{"compound": "B₄PN₃", "space_group": "P4̄3m, #215", "method": "PW91", "remark": "doubtful: it includes the strain energy of another functional's geometry", "mixing energy relative to BN and BP in the F4̄3m structure [meV atom⁻¹]": 471.4}
{"compound": "B2PN", "space_group": "P-4m2", "method": "DFT (LDA)", "remark": "doubtful: it includes the strain energy of another functional's geometry", "mixing energy relative to BN and BP in the F4̄3m structure [meV atom⁻¹]": 539.4}